DFT results

Within PBEsol on r²SCAN+rVV10 geometries, a free-standing (110) film of 6 cation layers cut from tetragonal (P42/nmc) ZrO2 (indexed on a 3.6 × 3.6 × 5.2 Å cell, with 2 HCl taken up on each face per 26 Å² cell) (remark: not checked against measurements; the bare film is only metastable; it may have no barrier to the lower form; only metastable) is found to have an E_ads per HCl on the clean slab (negative if exothermic) of -1.525 eV.
a free-standing (010) film of 6 cation layers cut from polar orthorhombic (Pca21) Hf0.5Zr0.5O2 (polar axis c, Hf and Zr in alternate planes, with 2 × (O replaced by 2 F) on each face per 27 Å² cell) was studied in PBEsol on r²SCAN+rVV10 geometries (remark: not checked against measurements; the bare film is only metastable; it may have no barrier to the lower form; only metastable), where its energy of the exchange reaction between the bare film and HF, evolving H₂O, per O replaced by 2 F (negative if exothermic) equals -2.313 eV.